Simulation summary

1. SnAu₂In₂ (101̄0) surface in P3̄m1, trigonal, 11.9 Å film: DFT-PBEsol E_surf 0.87 J/m^2
2. TaAs₂ (tantalum diarsenide) in I4/mmm, tetragonal, (100)-oriented surface, 10.2 Å film: optB88-vdW (remark: doubtful: it includes the strain energy of another functional's geometry) E_surf 1.38 J/m^2
3. In₄AgZr₅ (110) surface in P4/mmm, tetragonal, 8.8 Å film: DFT-r2SCAN E_surf 1.41 J/m^2
4. Pd2NiAu3Sn6 in C2/m, (110) surface, 12.1 Å film: DFT (LDA) (remark: doubtful: it includes the strain energy of another functional's geometry) E_surf 1.11 J/m^2
5. MnSr₂O₃Cl (100) surface in P4/nmm, tetragonal, 5.8 Å film: DFT-PBEsol E_surf 0.91 J/m^2
6. AlPt₂Ba₂ (112̄0) surface in R3̄m, rhombohedral, 8.7 Å film: DFT-HSE06 (remark: doubtful: it includes the strain energy of another functional's geometry) E_surf 0.60 J/m^2
7. Ni₂CoRu (101̄0) surface in R3̄m, rhombohedral, 4.4 Å film: DFT-PBEsol E_surf 2.78 J/m^2
8. Al₃Zn (010) surface in C2/m, monoclinic, 4.2 Å film: DFT-PBEsol E_surf 1.11 J/m^2
9. tetragonal cesium superoxide (001) surface in I4/mmm, tetragonal, 10.7 Å film: DFT-r2SCAN E_surf 0.14 J/m^2
10. Fe₂O₃ (iron(III) oxide) in R3̄c, rhombohedral, (101̄1)-oriented surface, 7.8 Å film: DFT-PBEsol E_surf 1.65 J/m^2; vs experiment: Fe2O3 (haematite, R-3c): mean surface energy = 1.357 J/m² (surface free energy in vacuo)
11. CoHfSi (010) surface in Pnma, orthorhombic, 7.6 Å film: r2SCAN+rVV10 E_surf 2.95 J/m^2
12. Pt₂YMg (110) surface in P4/mmm, tetragonal, 4.9 Å film: PET-MAD-S 1.6 (machine-learned potential) E_surf 1.06 J/m^2
13. ordered Mg₀.₅Cd₀.₂₅Zn₀.₂₅Se (010) surface in Cm, monoclinic, 8.3 Å film: r2SCAN+D3(BJ) (remark: doubtful: it includes the strain energy of another functional's geometry) E_surf 0.52 J/m^2
14. NdFe2Si2 in I4/mmm, (101) surface, 7.3 Å film: PET-OMat-S (machine-learned potential) E_surf 1.91 J/m^2
15. AlZnMg₃ (110) surface in C2/m, monoclinic, 12.5 Å film: PET-OMat-S (machine-learned potential) E_surf 0.60 J/m^2
16. AuSrP (112̄0) surface in P6̄m2, hexagonal, 8.6 Å film: MACE-MPA-0 (machine-learned potential) E_surf 0.79 J/m^2